First-principles data

Task: estimate the Boltzmann equation in r2SCAN result for Sr3Zn3Sb4 [I-43d] (temperature: 300).
Answer: mean lattice thermal conductivity at 300 K by the Boltzmann equation in r2SCAN 1.06 W/(m K), lattice thermal conductivity in its worst direction at 300 K by the Boltzmann equation in r2SCAN 1.06 W/(m K), ratio of the best direction's lattice thermal conductivity to the worst's at 300 K by the Boltzmann equation in r2SCAN 1.00, mean width of the phonons, as a share of their frequency, at 300 K by the Boltzmann equation in r2SCAN 2.86 % and share of the lattice thermal conductivity that is tunnelling between modes at 300 K by the Boltzmann equation in r2SCAN 21.75 %

Task: estimate the r2SCAN result for MoTa3C4(100) surface [Pm-3m].
Answer: surface energy 1.57 J/m2